## CO<sub>2</sub> adsorbed on the Al/Ni-terminated NiAl(110) surface
rev-vdW-DF2 results
shortest O-Al distance (adsorbate O, surface Al): 1.90 Å
shortest C-Ni distance (adsorbate C, surface Ni): 1.90 Å
shortest C-Al distance (adsorbate C, surface Al): 2.42 Å
d_O–C of the adsorbed species: 1.30 Å

## MeOH adsorbed on bare Al(111), coverage 0.91 per nm², intact
vdW-DF2 results
shortest adsorbate–surface O–Al distance: 2.17 Å

## OH adsorbed on the O-precovered Al-terminated θ-CuAl<sub>2</sub>(001) surface (13.7 O atoms/nm²), periodic surface cell of 1.46 square nanometres
rev-vdW-DF2 results
remark: the surface itself rearranges; the layer rearranges into a lower form than its reference; the layer has a lower arrangement that the search missed; may include a further rebuilding of the surface
shortest O-Al distance (adsorbate O, surface Al): 1.90 Å
d_O–H of the adsorbed species: 0.97 Å

## CO2 adsorbed on bare α-Al2O3(0001), coverage 0.73 per nm², intact
r²SCAN+rVV10 results
shortest adsorbate–surface O–Al distance: 1.87 Å
shortest adsorbate–surface C–O distance: 1.39 Å
largest change in C-O bond length on adsorption: 0.118 Å

## atomic O adsorbed on Al-terminated RuAl(100) precovered with 20.5 O per nm², 1.07 nm² cell
rev-vdW-DF2 results
remark: the surface itself rearranges; an adsorbed state may be short-lived; the layer has a lower arrangement that the search missed; may include a further rebuilding of the surface
shortest O-Al distance (adsorbate O, surface Al): 1.87 Å
shortest O-Ru distance (adsorbate O, surface Ru): 2.07 Å

## SiO adsorbed on the Al/Co-terminated CoAl(110) surface
rev-vdW-DF2 results
shortest O-Al distance (adsorbate O, surface Al): 1.90 Å
shortest O-Co distance (adsorbate O, surface Co): 2.11 Å
shortest Si-Co distance (adsorbate Si, surface Co): 2.22 Å
shortest Si-Al distance (adsorbate Si, surface Al): 2.69 Å
d_O–Si of the adsorbed species: 1.70 Å